Simulation summary

We ran r²SCAN on r²SCAN+rVV10 geometries on a surface Al atom (bonded to 3 O and H; 0.4 Å above the adsorbate-free surface's top heavy atom) beside intact adsorbed SiHCl3 on bare α-Al2O3(0001) (coverage 0.73 per nm²) (remark: at best metastable, as a reacted form is lower; a bond of the surface opens) and found that its Q_Bader of Al (ground state) is 2.45 e and its Bader charge on core-ionised Al, counting the hole's positive charge is 2.83 e.
We ran DFT (r2SCAN) on an additional aluminum atom in the amorphous InGaZnO₄ matrix (charge +3, mean over cells) (remark: a learned potential made the glass) and found that its atoms-in-molecules charge of Al at the migration TS is 2.57 e, its total magnetic moment at the transition state of migration is 0 μB, its distance between Al and the closest neighboring atom in the activated state of migration is 1.75 Å and its deformation energy of the glass at the diffusion transition state is 7.52 eV.
We ran r²SCAN on r²SCAN+rVV10 geometries on a surface Al atom (bonded to 7 Al, and to 2 O of the adsorbate; 0.1 Å above the adsorbate-free surface's top heavy atom; one of 2 alike) beside reacted O3 (split into 3 × O (on Al)) on adsorbate-free Al (111) facet (coverage 0.91 per nm²) (remark: other products may be lower) and found that its Q_Bader of Al (ground state) is 1.35 e and its Bader charge on core-ionised Al, counting the hole's positive charge is 0.44 e.
We ran DFT (r2SCAN) on Ga on Al's site next to a vacancy of N in wurtzite AlN (space group P63mc) (charge -1, atom: Al with 3 N at 1.90 to 1.96 Å, 1.8 Å from the defect) (remark: the vacancy's electrons may be shared out unevenly) and found that its QTAIM atomic charge of Al in the ground state is 1.68 e and its Δq_Bader(Al) relative to the pristine bulk is -0.73 e.
When Al_Mo substitutional defect in amorphous MoN (mean over sites) is calculated with DFT (r2SCAN) (remark: a learned potential made the glass), the electrons lost by Al according to Bader charge analysis is 2.38 e, the Bader region volume of the Al atom is 4.2 Å3, the μ(Al) is 0.0 μB and the nearest-neighbour distance from Al is 1.88 Å.
We ran DFT (r2SCAN) on interstitially incorporated Al in H-containing amorphous SiOCN (11% H) (charge 0, mean over cells) (remark: the glass is a bond-switching model) and found that its Bader charge of Al in the initial state of the migration is 1.73 e, its total magnetization at the starting point of the migration path is 1 μB, its nearest-neighbour distance of Al in the initial state of migration is 1.63 Å and its strain energy of the glass in the initial state of migration is 7.54 eV.
We ran DFT (r2SCAN) on Rh-site Al at the (111) ISF in cubic rhodium metal (Rh) (space group Fm3̄m) and found that its Bader charge of Al at the site nearest the fault plane is 2.12 e, its d_min(Al–X) at the site nearest the fault plane, X = any neighboring atom is 2.669 Å, its Bader charge of Al far from the fault is 2.12 e, its shortest bond length of Al in the bulk-like region away from the fault is 2.673 Å and its defect relaxation volume away from the fault, in the bulk-like region is -0.2 Å3.
When a surface Al atom (bonded to 6 Ni and 2 Al, and to N of the adsorbate; 0.3 Å above the adsorbate-free surface's top heavy atom) beside intact adsorbed HNEt2 on clean NiAl(110) slab (coverage 1.08 per nm²) is calculated with r²SCAN on r²SCAN+rVV10 geometries, the Q_Bader of Al (ground state) is 1.73 e and the Bader charge on core-ionised Al, counting the hole's positive charge is 0.33 e.